Simulation summary

With r2SCAN+rVV10//rev-vdW-DF2, we obtain for the reaction Al(CH3CH(CH2)CH3)(CH3)* → Al(CH3CH(CH2)CH3)* + CH3* on Al-terminated D023-ZrAl3(110) (remark: the same calculation in rev-vdW-DF2 missed its lab check; no saddle, as the path falls straight to the products; the top lies below the separated reactants or products) a barrier along the proposed path, relative to the adsorbed reactant of -0.03 eV.